α-cristobalite SiO2(101) with 4.9 single silanols per nm², reaction O-H* + Si(nPr)Cl3 → O-Si(nPr)Cl2* + HCl (first ligand exchange), 1.63 nm² cell by HSE06-D3(BJ)//r²SCAN+rVV10 (remark: not checked against measurements) -> adsorption energy before reaction (negative if bound) -0.71 eV, energy change on going from the separated reactants to the separated products -0.56 eV, energy change from the separated reactants to the separated products, at the energetically preferred site found -0.73 eV, E(adsorbed products) − E(separated reactants), before desorption -1.07 eV, desorption energy of the volatile product 0.52 eV
H-passivated Si(111), reaction GaCl3(g) + H* → GaCl2* + HCl(g) (exchange with a surface group; the two bonds swap partners) at a surface Si atom, 1.15 nm² cell by RPBE//r²SCAN+rVV10 (remark: not checked against measurements) -> adsorption energy before reaction (negative if bound) 0.11 eV, energy change on going from the separated reactants to the separated products 0.49 eV, E(adsorbed products) − E(separated reactants), before desorption 0.64 eV, desorption energy of the volatile product -0.15 eV